Simulation summary

r2SCAN+rVV10 predicts that Hf_{Pt} in Pt2B (space group P63/mmc) (doped with 25% hafnium) has a N(E) within ~0.4 eV of EF of 0.569 states/eV per atom. SevenNet-l3i5 (machine-learned potential) gives TiCoNi4Al4 (space group Cm) a formation energy from the elements of -0.65 eV/atom. r2SCAN predicts that Rh substituting for Co (next to 5 Hf and 2 Zr) in Hf3ZrCo2 (space group Pmc21) (1 in 8) has a lattice parameter a of 4.409 Å, a unit-cell edge length b of 7.820 Å, a lattice parameter c of 6.370 Å, an average bond length at the dopant site (7 nearest neighbors) of 2.732 Å and a relative change in mean atomic volume of 1.246 %. PBEsol gives NaHf2VF11 (space group C2/m) a largest local spin magnetic moment μ_spin of 2.336 μ_B. HSEsol+SOC predicts that the (110) surface of Cu2HfSc3 (space group P4/mmm) (d_slab = 4.5 Å) (remark: doubtful: it includes the strain energy of another functional's geometry) has a surface energy γ of 1.36 J/m². HSEsol predicts that the (11-20) surface of Cu2MgSe2 (space group R-3m) (d_slab = 11.7 Å) has a valence band maximum below the vacuum level of 5.57 eV. BEEF-vdW predicts that Vac_{Sr}⁰ (site 2 of 2) in AlAuSr2 (space group R3m) (periodic cell with 52 atoms) has a N(E) within ~0.4 eV of EF of 0.839 states/eV per atom. HSE06 gives Ba3LaO4 (space group I4/mmm) (remark: doubtful: it includes the strain energy of another functional's geometry) a formation energy from the elements of -2.60 eV/atom. r2SCAN predicts that the (001) surface of PtCo5Mn6 (space group Immm) (d_slab = 6.1 Å) has a surface energy γ of 2.38 J/m². LDA gives Hg_{Ga} (site 1 of 6) in ordered GaTe0.5S0.5 (space group Cm) (1/18 substitution) (remark: doubtful: it includes the strain energy of another functional's geometry) an energy of substitution of 1.37 eV. PBEsol predicts that the (100) surface of RhSrBaO3 (space group C2/m) (d_slab = 13.0 Å) has a N(E) within ~0.2 eV of EF of 0.360 states/eV per atom. PBEsol predicts that Al5Ga2Ca2 (space group P4/mmm) has a N(E) within ~0.4 eV of EF of 0.332 states/eV per atom. LDA gives CaSr2AsPO8 (space group R3m) (remark: doubtful: it includes the strain energy of another functional's geometry) a formation energy referenced to the R-3m phases of Sr2CaP2O8 and Sr2CaAs2O8 of 9.486 meV atom⁻¹. PBEsol predicts that the (110) surface of InRuSc (space group I4mm) (d_slab = 9.5 Å) has a surface energy γ of 1.60 J/m². PBEsol gives InNiSb (space group F-43m) a N(E) within ~0.2 eV of EF of 0.365 states/eV per atom, an average vF of 7.487 10⁵ m/s, a Hill-averaged shear modulus GH of 37.45 GPa, a VRH Young's modulus of 99.43 GPa, a c11 of 157.5 GPa and a c12 of 65.47 GPa. PET-OMAD-S+D3(BJ) (machine-learned potential) predicts that PdTi2S6 (space group P-1) has a formation energy from the elements of -1.05 eV/atom. r2SCAN predicts that the (110) surface of NbZr2HfN4 (space group P4/mmm) (d_slab = 4.5 Å) has a mean nearest-neighbor separation of 2.181 Å, a geometric slab thickness excluding atomic radii of 2.734 Å and a shortest interatomic distance of 2.119 Å. r2SCAN gives Co12Hf2Si7 (space group P-6) a lattice parameter a of 8.954 Å and a lattice parameter c of 3.540 Å. PBEsol gives GaAl3La3 (space group Imm2) a formation energy from the elements of -0.43 eV/atom. PBEsol gives the (010) surface of Ag5Ba3 (space group Cmcm) (d_slab = 11.6 Å) (remark: doubtful) a N(E) within ~0.2 eV of EF of 0.515 states/eV per atom. PBEsol gives Hg_{Al} (next to 3 Ir, 2 Ni and 3 Rh) in Al3NiRhIr (space group P3m1) (1/18 substitution) (remark: doubtful) an energy of substitution of 2.81 eV. PET-OMat-S (machine-learned potential) predicts that the (110) surface of InSc2Mg (space group Pmmm) (d_slab = 10.3 Å) has a surface energy γ of 1.00 J/m². r2SCAN+SOC predicts that the (101) surface of SnInHf4 (space group P4/mcc) (d_slab = 8.6 Å) (remark: doubtful: it includes the strain energy of another functional's geometry) has a surface energy γ of 1.58 J/m². EV93 predicts that SeO3 (space group R-3c) has a harmonic average of the effective mass of holes over crystal directions of 2.482 m_e.